the gas-phase dissociative electron attachment e⁻ + PtMe3(NH2) → PtMe3 + NH2⁻ by CCSD(T)//ωB97X-D3(BJ) (remark: not checked against measurements) → thermodynamic threshold (T = 0 K) 1.94 eV
W [No. 229], ordered alloy with Mn substituting for 1 of 16 W atoms, charge-neutral W15Mn cell with Pm-3m symmetry, uniaxial tensile loading along [100], all other stress components relaxed to zero by r2SCAN meta-GGA → strain perpendicular to both the pulling direction and [010] at 1% axial extension -0.3 %, strain perpendicular to both the pulling direction and [010] at 2.5% axial extension -0.7 %, strain perpendicular to both the pulling direction and [010] at 5% axial extension -1.4 %, strain perpendicular to both the pulling direction and [010] at 7.5% axial extension -2.1 %, strain perpendicular to both the pulling direction and [010] at 10% axial extension -2.8 %, strain perpendicular to both the pulling direction and [010] at 12.5% axial extension -3.6 %
CH3CHCHC(CH3)O(ads) → CH3CCHC(CH3)O(ads) + H(ads) on CoSi2(110) with mixed Co/Si termination by harmonic transition-state theory on rev-vdW-DF2 (remark: this method missed its lab check on barriers) → lg(k_fwd/s⁻¹) at 200 °C 4.8, lg(k_fwd/s⁻¹) at 300 °C 6.3, lg(k_fwd/s⁻¹) at 400 °C 7.4, log₁₀(k_−1/s⁻¹), reverse step, per site with θ = 1 for each reacting adsorbate, T = 300 °C 6.6, log10 of the reactive sticking coefficient at 300 °C 0.0
amorphous InGaZnO4 of low density (5.24 g/cm³), O atom (bonded to 2 In and 1 Ga; to 3 In and 1 Ga without the defect; 2.87 Å from the defect) at an O vacancy with one H 3.9 Å away (charge -1; as H on metal; the missing O was bonded to 2 In and 1 Ga; the metals nearest to the vacant site are In at 1.6 Å, In at 2.0 Å, In at 2.9 Å, In at 3.5 Å and Ga at 3.5 Å) by LAK on r2SCAN geometries (remark: such values missed their lab check; a learned potential made the glass; metals trap two of the electrons, and in HSE06 such forms are almost never as stable as charge +1) → ¹⁷O quadrupole coupling constant (C_Q) 4.08 MHz
WC [No. 187], vacancy-mediated Os diffusion, W-site species + V_W pair, chemical-potential range cut off by elemental precipitation or spontaneous vacancies, stability against other compounds not imposed by r2SCAN meta-GGA (remark: this method missed its lab check; diffusion in real samples may be far faster) → Q with thermal equilibrium vacancies (W-rich limit) 10.48 eV, Q with thermal equilibrium vacancies (C-rich limit) 10.02 eV
gaseous NbO2, name: niobium dioxide by G0W0@ωB97X-D3(BJ)//ωB97X-D3(BJ) (remark: not checked against measurements) → vertical ionization energy from occupied level 7 (counted from the HOMO, degenerate levels as one) 13.4 eV, vertical ionization energy from occupied level 8 (counted from the HOMO, degenerate levels as one) 27.0 eV
reaction MoCp(CO)2(NO)* → Mo(cyclo[CCHCHCHCH])(CO)2(NO)* + H* on Mo(110) precovered with 11.4 O per nm², A = 1.75 nm² by r2SCAN+rVV10//rev-vdW-DF2 (remark: the same calculation in rev-vdW-DF2 missed its lab check on clean surfaces' barriers; the layer rearranges into a higher form than its reference, and a lower one may exist; the layer has a lower arrangement that the search missed) → E_a from the adsorbed reactant 1.47 eV
m-HfO2(-111) surface without adsorbates, band of the antisymmetric Hf-O stretch of O bonded to four Hf (one mode per cell) at the reacting site after the step HfCl3* → HfCl2* + Cl* (earlier: HfCl4 dissociates at its bond to Cl), simulation cell of 1.3 nm² by GGA-PBEsol (remark: not checked against measurements; the product may have lower forms; less sure, as it couples to atoms that were held) → per-cell infrared absorption intensity for light polarized normal to the surface 18 km/mol